Compound, Space group, Theory, Birefringence, Refractive index
LiBF4 (lithium borofluoride), "I-4, tetragonal", "r2SCAN, of the electrons alone, at long wavelengths", 0.003, 1.272